First-principles data

Within r2SCAN, CaLaNi4Si2 (space group P-6m2) is found to have a density of states at the Fermi level of 0.54 per eV per atom.
Within r2SCAN+rVV10 shifted to the HSE06 gap, C6H7N5O4S (space group P-1) is found to have a direct absorption onset at α = 1 μm⁻¹ of 4.52 eV, a calculated absorption onset relative to the band gap of 0.08 eV, a direct absorption onset at α = 10 μm⁻¹ of 4.97 eV, a direct absorption coefficient at 589 nm of 0.00 per μm and a photovoltaic efficiency limit of a 0.5 μm film from direct optical transitions of 0.0 %.
triclinic ZnVSF<sub>5</sub> (space group P-1, #2) was studied in r2SCAN+U, where its stiffness coefficient c<sub>44</sub> equals 3.4 GPa, its stiffness coefficient c<sub>55</sub> equals 11.4 GPa, its stiffness coefficient c<sub>66</sub> equals 26.4 GPa, its stiffness coefficient c<sub>14</sub> equals -2.9 GPa, its stiffness coefficient c<sub>15</sub> equals -6.1 GPa and its stiffness coefficient c<sub>16</sub> equals 5.8 GPa.
Within r2SCAN+rVV10, rhombohedral Ba-Pd-Ga compound Ba<sub>2</sub>PdGa (space group R3m, #160) is found to have a formation energy of -0.53 eV/atom.